Calculations on the point defect Al(C) in PtK2C6N6 [#162] (on 1 of 18 sublattice sites) with HSE06 yield a mean distance between the dopant and the closest atom of 1.742 Å and a change in cell volume per atom of 1.817 %.

With PBEsol, we obtain for Ni6Sc4SiGe [#164] an average DOS within approximately ±0.4 eV of the Fermi level of 0.617 states/eV per atom and a ΔH_mix relative to Sc2Ni3Si (P63/mmc) and Sc2Ni3Ge (P63/mmc) of -1.141 meV atom⁻¹.

With r2SCAN, we obtain for the point defect Ru(Al)⁰ (next to 4 Rh and 4 Ru) in Al6CoRh3Ru2 [#139] (24-atom host supercell, chemical potentials taken from the elemental phases) (remark: doubtful) an E_form of 2.95 eV.

Calculations on the point defect P(S) (site 4 of 5) in Hg3Cd4S5Se2 [#8] (on 1 of 15 sublattice sites) with MS-B86bl (remark: doubtful: it includes the strain energy of another functional's geometry) yield a substitution energy E_sub of 1.32 eV.